{"formula": "gaseous Co(acac)(C2H4)⁺", "case": "quartet, cation of: (acetylacetonato)(ethylene)cobalt", "xc": "ωB97X-D3(BJ)", "zero-point energy [eV]": 4.551}
{"formula": "amorphous InGaZnO4 (cooled at 3 K/ps)", "case": "In atom (bonded to 5 O; 3.87 Å from the defect) at an O vacancy holding one H (charge -1; as H on metal; the missing O was bonded to 1 In, 1 Ga and 1 Zn; nearest metals Zn at 1.7 Å, In at 2.0 Å, Ga at 2.6 Å, Ga at 3.4 Å and Ga at 3.6 Å)", "xc": "DFT-r2SCAN", "remark": "such values missed their lab check, which had only other elements; a learned potential made the glass; metals trap two of the electrons, and in HSE06 such forms are almost never as stable as charge +1", "quadrupole coupling constant C_Q of ¹¹⁵In [MHz]": 177, "EFG asymmetry parameter η": 0.22}
{"formula": "hexagonal GaN", "case": "F_i-H_i pair, net magnetization 1 μB (q = +1), 0 μB (q = 0), metastable geometry for q = 0", "xc": "HISS", "remark": "the same atoms are lower as another defect; the carrier changes its orbital on the way; from an extrapolated curve; such barriers missed their lab check, and real ones can be far lower", "Marcus activation energy for electron capture by the defect in charge state +1 [eV]": 0.19, "classical hole-capture energy barrier from the crossing of the configuration-coordinate curves, initial charge 0 [eV]": 0.42, "hole capture barrier from Marcus theory (initial charge state 0) [eV]": 0.21}
{"formula": "amorphous In-Ga oxide (In:Ga = 1:5)", "case": "O atom (bonded to 3 Ga; 1.71 Å from the defect) at interstitial H (charge +1; as a hydroxyl; nearest metals Ga at 2.2 Å, Ga at 2.5 Å, In at 2.6 Å, Ga at 2.8 Å and Ga at 3.0 Å)", "xc": "HSE06 on r²SCAN geometries", "remark": "such values missed their lab check; a learned potential made the glass", "nuclear quadrupole coupling constant C_Q of ¹⁷O [MHz]": 4.59}
{"formula": "pristine (0001) facet of β-phase Si3N4", "case": "Si atom (in C2H8NSi; bonded to 2 H and N, and to N of the surface) of reacted SiH3(NMe2) (split into C2H8NSi (on N and Si) and H (on Si)), θ = 0.67 nm⁻²", "xc": "r²SCAN ΔSCF on r²SCAN+rVV10 geometries", "remark": "not checked against measurements; the surface is metastable, as it has a lower form; other products may be lower", "core-level Si 2p3/2 binding-energy shift (relative to Si bonded to 3 H and N in gaseous SiH3(NMe2)) [eV]": 0.73, "initial-state part of the Si 2p3/2 shift (relative to Si bonded to 3 H and N in gaseous SiH3(NMe2)) [eV]": 2.15, "final-state (screening) part of the Si 2p3/2 shift (relative to Si bonded to 3 H and N in gaseous SiH3(NMe2)) [eV]": -1.42}
{"formula": "cubic Y2O3", "case": "vanadium dopant on an Y site, charge -1, spin 3/2, on the Y site with 6 O at a mean 2.28 Å, about S6 symmetry, nucleus: V with 6 O at 2.27 Å, part of the defect and with the most spin", "xc": "r²SCAN on HSE06 geometries", "integrated spin magnetization in the atom's Voronoi volume [electrons]": 2.731}
{"formula": "bilayer of GaSe-type GaInS2 (S-In-Ga-S from the bottom) on ZrS2 in AbC CaaC stacking", "case": "stacking written from the bottom layer up, anion sites capitalized, lattice mismatch fully accommodated by strain", "xc": "DFT (LDA)", "remark": "not checked against measurements", "energy relative to AbC AbbA stacking [meV per unit cell]": 64.32, "interlayer distance between facing atomic planes [Å]": 3.424, "electrostatic potential offset between vacuum plateaus (top minus bottom) [mV]": 530.1}
{"formula": "RuO2/o-Hf0.5Zr0.5O2/RuO2 stack in short circuit ((001)-oriented Pca2_1 film, O-terminated (100) electrodes)", "case": "8 cation planes thick, ordered alloy, rutile RuO2 strained to fit the film, abrupt single-domain model, polarization counted from cubic fluorite, with 1/2 O added for each outermost cation at its top interface, polarized away from the top interface", "xc": "r²SCAN+rVV10", "remark": "not checked against measurements; the film became distorted at an interface; the reference film became distorted at an interface; includes any change in the interface's reconstruction", "oxidation energy of the stoichiometric interface (relative to O2 at 0 K, uncorrected) [eV per O added]": 0.57}
{"formula": "reaction N2H4* → 2 NH2* on Ru(0001) precovered with 1.3 hfac per nm²", "case": "1.59 nm² cell, hfac: hexafluoroacetylacetonate", "xc": "optB88-vdW//rev-vdW-DF2", "remark": "not checked against measurements", "reaction energy relative to isolated adsorbed species, without coadsorbate interactions [eV]": -1.03}
{"formula": "cubic SiC", "sg": "F-43m", "case": "F substituting for C at the Si core of the Lomer edge dislocation, Burgers vector 1/2⟨110⟩, line along ⟨110⟩, glide plane (001), core structure: 5/7 ring, one defect per 12.3 Å of line", "xc": "DFT-r2SCAN", "remark": "not checked against measurements; an electronic state is unsure; the crystal between the cell's cores is strongly sheared", "Fermi level above the bulk VBM at which the defect at the core changes between charge states +3 and +1 [eV]": 0.48, "Fermi level above the bulk VBM at which the defect at the core changes between charge states +1 and 0 [eV]": 1.37, "+3/+2 charge-state transition energy in the bulk crystal, away from the dislocation, referenced to the bulk valence band edge [eV]": 0.66, "+2/+1 charge-state transition energy in the bulk crystal, away from the dislocation, referenced to the bulk valence band edge [eV]": 0.87}
{"formula": "bare AlN(10-10)", "case": "ordered monolayer of the carboxylic acid C3H6O2 (R-COOH → RCOO* + H*, R = ethyl, H* on a surface anion), 4.32 molecules per nm², 2 per cell", "xc": "r²SCAN+rVV10 on rev-vdW-DF2 geometries", "remark": "this kind of calculation missed its lab check; such changes were mostly too negative", "vacuum level shift ΔE_vac on coating, excluding band bending [eV]": -0.88}
{"formula": "hexagonal Co", "sg": "P63/mmc", "case": "B atoms randomly occupying interstitial sites, defect-to-lattice-site ratio 3.1:100, initial spin moments aligned parallel", "xc": "DFT-PBEsol", "density of states at the Fermi level [states/(eV atom)]": 0.84}
{"formula": "polar orthorhombic (Pca21) HfO2 with Ca on 6.25% of the cation sites and Ta on 12.5% of the cation sites", "case": "stress-free, one quasi-random Hf26Ta4Ca2O64 cell, uniform polarization reversal with the polar and spacer layers swapping roles", "xc": "r²SCAN+rVV10", "volume per cation site at the transition state [Å³]": 35.25, "computed band gap Eg (at the transition state) [eV]": 4.3}
{"formula": "H transfer to the surface (SiHI2* → SiI2* + H*) on the Si-terminated Mo3Si(110) slab with a preadsorbed F layer of 14.8 atoms nm⁻²", "case": "simulation cell of 1.35 nm² in the surface plane", "xc": "harmonic transition-state theory on optB88-vdW//rev-vdW-DF2", "remark": "the same calculation in rev-vdW-DF2 missed its lab check on clean surfaces' barriers; the surface itself rearranges; the layer rearranges into a lower form than its reference; the layer has a lower arrangement that the search missed; the layer rearranges into a higher form than its reference, and a lower one may exist; may include a further rebuilding of the surface", "log10 kb (s⁻¹ per site, unit coverages) at 300 °C": 4.7}
{"formula": "monoclinic HfO2", "case": "W_Hf-V_O pair, at the O site with 3 Hf neighbors (average distance 2.08 Å), spin moment 2 μB in the 0 charge state and 3 μB in the -1 charge state, with the 0 charge state in a metastable structure", "xc": "DD-r²SCAN", "remark": "such values missed their lab check", "emission bandwidth at 0 K for electron capture by a center of charge 0 [eV]": 0.53}
{"formula": "gas-phase conversion of RhCl3 to Rh(SiHCl2)Cl2 via silylation by SiH2Cl2 with release of HCl", "xc": "ωB97X-D3(BJ)", "remark": "a ground state's spin is unsure", "length of the first reactant's rhodium–chlorine bond undergoing reaction [Å]": 2.16, "Rh-Cl Mayer BO (reacting bond, reactant 1)": 1.09, "net charge on the Rh atom in reactant 1 by Hirshfeld partitioning [e]": 0.47}
{"formula": "tetragonal ordered Mg0.5Zn0.5Se", "sg": "P-4m2", "case": "W_Mg center, ordered alloy, elemental reference states for all atomic chemical potentials", "xc": "r²SCAN+rVV10 with HSE06 band edges", "remark": "not checked against measurements", "defect formation enthalpy with the Fermi energy at midgap [eV]": 5.28, "thermodynamically stable charge state at EF = E_VBM + Eg/2 [e]": 2}
{"formula": "a-InGaZnO (In:Ga:Zn = 2:1:3)", "case": "O atom (bonded to 2 In and 2 Zn; 3.76 Å from the defect) at an O vacancy (charge +2; the missing O was bonded to 1 In, 1 Ga and 2 Zn; nearest metals Zn at 2.2 Å, Ga at 2.3 Å, Zn at 2.4 Å, In at 2.6 Å and Zn at 3.4 Å)", "xc": "HSE06 on r²SCAN geometries", "remark": "such values missed their lab check; a learned potential made the glass", "nuclear quadrupole coupling constant C_Q of ¹⁷O [MHz]": -3.33}
{"formula": "B substituting for the Si atom at a dangling-bond site (three Si back bonds) near the Al2O3/Si(001) interface", "case": "top interface Al2O3/Si(001), no. 1, 0.9 Å on the Si side", "xc": "TASK", "remark": "one site in one model; shallow levels aren't counted", "stable charge state at the Si VBM [e]": 0.00, "stable defect charge at the n-type limit of the Si gap (EF = E_CBM) [e]": -1}
{"formula": "thermal ALD of W on W(110) using WOF4 and (CH3)2NNH2", "case": "doses: 10 Pa for 2 s then 100 Pa for 10 s, with 5 s purges", "xc": "a mean-field microkinetic model on rev-vdW-DF2 (worse than guessing on published processes)", "remark": "this model missed its lab check; saturation is unsure, as dense layers rebuild the surface; no growth of W, with solid C favoured; that may be false, as this functional puts deposition too far uphill", "net growth per cycle (GPC) of W at 100 °C [atoms/nm²]": 0.00, "net growth per cycle (GPC) of W at 200 °C [atoms/nm²]": 0.00, "net growth per cycle (GPC) of W at 300 °C [atoms/nm²]": 0.00}
{"formula": "lone Zn adatom at a step of Ag(100) whose edge runs along a close-packed row", "xc": "transition-state theory on PBEsol with r²SCAN+rVV10's prefactor", "remark": "the same calculation in r2SCAN+rVV10 missed its lab check on barriers", "intralayer hop rate per path on the terrace, 25 °C [s⁻¹]": 220000, "intralayer hop rate per path on the terrace, 100 °C [s⁻¹]": 6.4e+06, "intralayer hop rate per path on the terrace, 250 °C [s⁻¹]": 3e+08, "intralayer hop rate per path on the terrace, 400 °C [s⁻¹]": 2.5e+09}
{"formula": "polar-face SiO2/4H-SiC structure with one Si atom near the interface replaced by Sb", "case": "1.3 Å from the SiO2/4H-SiC(000-1) interface (C face, interface 2), on the SiC side, site bonded to 4 C", "xc": "DFT-HSE06", "remark": "one site in one model", "net magnetic moment (spin only) in charge state 0 [μB]": 1, "Sb–C bond length, the shortest bond of the Sb atom, in charge state 0 [Å]": 1.999, "net atomic charge on the Sb atom from IAO population analysis, charge state 0 [e]": 1.52, "Hirshfeld spin moment of the C atom carrying the most spin, charge state 0 [μB]": 0.39}
{"formula": "a-InGaZnO (In:Ga:Zn = 1:3:6)", "case": "Ga atom (bonded to 4 O; 3.86 Å from the defect) at an O vacancy holding one H (charge +1; as H on metal; the missing O was bonded to 4 Zn; nearest metals Zn at 2.0 Å, Zn at 2.0 Å, Zn at 2.9 Å, Zn at 2.9 Å and Zn at 3.3 Å)", "xc": "LAK on r²SCAN geometries", "remark": "such values missed their lab check; a learned potential made the glass", "⁷¹Ga quadrupole coupling constant (C_Q) [MHz]": -15.4}
{"formula": "ZB GaAs", "case": "Si_Ga-V_Ga pair, charge -1, spin 1/2, about C1 symmetry, nucleus: Ga with 4 As at 2.45 to 2.48 Å, 2.45 Å from the atom with the most spin", "xc": "PBEsol on HSE06 geometries", "remark": "the isotropic part lacks core polarization", "gallium-69 contact hyperfine constant [MHz]": -9.12, "b(⁶⁹Ga) (axial hf term, A∥ = a + 2b) [MHz]": 3.61}
{"formula": "reaction Rh(hfac)(CO)2* → Rh(CO)2* + hfac* on Rh(111) precovered with 5.7 CO per nm²", "case": "1.57 nm² cell, hfac: hexafluoroacetylacetonate", "xc": "rev-vdW-DF2", "remark": "this method missed its lab check on clean surfaces' barriers; the barrier may be too high, as the path starts above the reactants' lowest state", "intrinsic activation energy of the surface step, from the adsorbed reactant [eV]": 0.89, "transition-state energy referenced to the vapor-phase reactant [eV]": -1.58, "transition-state energy relative to that on the clean surface, both referenced to the gas phase [eV]": 0.94}
{"formula": "bixbyite In2O3", "sg": "Ia-3", "case": "C_O-Sn_In pair, charge 0, spin 1/2, on the In site with 6 O at a mean 2.18 Å, about C1 symmetry, nucleus: O with 4 In at 2.12 to 2.32 Å, 2.98 Å from the atom with the most spin", "xc": "DFT-HSE06", "¹⁷O hyperfine coupling (Axx + Ayy + Azz)/3 [MHz]": -19.7, "anisotropic ¹⁷O hyperfine coupling constant b (A∥ = a + 2b) [MHz]": -8.23, "¹⁷O NQCC [MHz]": 3.17, "EFG asymmetry parameter η": 0.48, "integrated spin magnetization in the atom's Voronoi volume [electrons]": 0.045, "PAW-sphere s spin population of the atom [electrons]": 0.003}
{"formula": "dissociation of adsorbed SiH3I to adsorbed SiH2I and H on Sc/Si-terminated ScSi(010) (unit cell with c < a < b)", "xc": "harmonic transition-state theory on rev-vdW-DF2", "remark": "this method missed its lab check on barriers; a bond is so stretched that an adsorbate may be little more than its pieces; the path may rise further; the barrier may be far too high, as the path may not begin at the reactant's lowest pose; it probably has a faster way to split; only an estimate, as no saddle converged", "log10 kb (s⁻¹ per site, unit coverages) at 300 °C": -3.2}
{"formula": "bare monoclinic ZrO2(-111)", "case": "C atom (bonded to 2 H, C and Zn) of intact adsorbed ZnEt2, coverage 0.75 per nm²", "xc": "r²SCAN on r²SCAN+rVV10 geometries", "ground-state partial charge on C from Bader analysis [e]": -0.33, "Bader charge on core-ionised C, counting the hole's positive charge [e]": -1.14, "Bader electron gain ΔN of the adsorbate in response to core ionization (overestimates the transferred charge)": 0.18}
{"formula": "non-crystalline Ga-Zn oxide of metal composition Ga:Zn = 2:1", "case": "O atom (bonded to 1 Ga and 3 Zn; 2.41 Å from the defect) at an O vacancy with one H 2.3 Å away (charge -1; as H on metal; the missing O was bonded to 2 Ga and 1 Zn; the metals nearest to the vacant site are Zn at 1.2 Å, Ga at 1.7 Å, Ga at 2.5 Å, Ga at 3.0 Å and Ga at 3.1 Å)", "xc": "HSE06 on r²SCAN geometries", "remark": "such values missed their lab check; a learned potential made the glass; metals trap two of the electrons", "nuclear quadrupole coupling constant C_Q of ¹⁷O [MHz]": -4.01}
{"formula": "zinc blende InP", "case": "F_P center, charge state 0, optimized geometry with off-center F, similar to an interstitial-vacancy complex", "xc": "r²SCAN + T-matrix", "remark": "not checked against measurements; rough, as an atom is too loosely held to be harmonic", "lowest resonant phonon-scattering frequency, sharp or broad, from the scattering phase shifts [THz]": 1.3}
{"formula": "amorphous SiO2 of low density", "case": "reaction Si-O + HCl → Si-Cl + H-O of one molecule with one Si-O bond, at one 1.62 Å bond picked as typical, with the attacked Si bonded to 4 O, and the leaving O to 2 Si at an angle of 123° to the bond, at the transition state", "xc": "r²SCAN+rVV10", "remark": "the glass is a bond-switching model", "leaving-group distance d(Si–O_lg) at the attacked Si [Å]": 2.05, "distance of the molecule's chlorine atom from the attacked silicon atom [Å]": 2.15, "distance between the Cl of the molecule and the transferred H [Å]": 2.33, "distance between the leaving O and the transferred H [Å]": 0.97}
{"formula": "HCN* → CH* + N* on Al/Ru-terminated RuAl(110)", "xc": "optB88-vdW//rev-vdW-DF2", "remark": "the same calculation in rev-vdW-DF2 missed its lab check", "intrinsic activation energy of the surface step, from the adsorbed reactant [eV]": 1.39, "transition-state energy referenced to the vapor-phase reactant [eV]": -0.76}